Simulation summary

1. Ti2Mn4NiAl3 [R-3m]: GGA-PBEsol D_calc 6.08 g/cm³, energy relative to competing phases 52 meV per atom, density of states at the Fermi energy 0.60 per eV per atom